Calculated properties

RPBE//rev-vdW-DF2 predicts that SiCH₂CHCH₂* → CH₂CHCH₂* + Si* on the Co/Si-terminated CoSi₂(110) surface (remark: not checked against measurements) has a reaction energy (each species adsorbed separately) of 0.32 eV.